| Compound | Symmetry | Case | Functional | Remark | Result |
|---|---|---|---|---|---|
| cubic Y2O3 | Ia-3 | Ge on Y's site, charge 0, spin 1/2, on the Y site with 6 O at a mean 2.28 Å, about C3 symmetry | PBEsol on HSE06 geometries | this charge is never the stable one | integrated spin density summed over all Ge sites 0.41 electrons; integrated spin density summed over all O sites 0.53 electrons; integrated spin density summed over all Y sites 0.06 electrons |
| zinc-blende SiGe | - | (V_Si + Sn_Ge) complex, ordered alloy, q = +1, S = 1/2, near-Cs symmetry | PBEsol on HSE06 geometries | sensitive to the k-mesh | integrated spin density summed over all Ge sites 0.56 electrons; integrated spin density summed over all Si sites 0.42 electrons; integrated spin density summed over all Sn sites 0.01 electrons |